DFT results

[HSE06] α-Al₂O₃ [R3̄c], Irᵢ center, charge 0, spin 1/2, about C1 symmetry, nucleus: Al with 6 O at 1.85 to 1.97 Å, 4.11 Å from the atom with the most spin (remark: this charge is never the stable one; the isotropic part lacks core polarization): principal ²⁷Al hyperfine value (smallest in size) = 16.2 MHz, principal ²⁷Al hyperfine value (middle in size) = 16.4 MHz, principal ²⁷Al hyperfine value (largest in size) = 20.7 MHz
[HSE06] wurtzite AlN [P6₃mc], B(Al)–B(Al) pair, charge +1, spin 1/2, about C1 symmetry, nucleus: Al with 4 N at 1.87 to 1.94 Å, 1.94 Å from the atom with the most spin (remark: the isotropic part lacks core polarization): principal ²⁷Al hyperfine value (smallest in size) = -25.6 MHz, principal ²⁷Al hyperfine value (middle in size) = -27.8 MHz, principal ²⁷Al hyperfine value (largest in size) = -28.3 MHz